Simulation summary

PBE+D3(BJ) predicts that a 2D sheet of Ga2SeS (P-3m1, No. 164) (1L) has a mean nearest-neighbour distance of 2.410 Å, a thickness between the outermost atoms of 4.725 Å and a lattice parameter along the a axis of 3.680 Å.

PBE+D3(BJ) predicts that a 2D sheet of SnCuO2 (P4mm, No. 99) (2-layer) has a mean nearest-neighbour distance of 2.025 Å, a thickness between the outermost atoms of 5.893 Å and an average spacing between adjacent layers of 4.339 Å.

DFT-PBE gives the Al2Mg (100) surface (Cmcm, No. 63) (4.2-Å-thick slab) a mean nearest-neighbour distance of 2.879 Å, a slab thickness between the outermost nuclei of 3.033 Å and a closest atom–atom distance of 2.850 Å.

PBE+D3(BJ) predicts that a 2D sheet of Sb2S3 (P-3m1, No. 164) (1L) has a mean nearest-neighbour distance of 2.706 Å, a thickness between the outermost atoms of 6.514 Å and a lattice parameter along the a axis of 3.873 Å.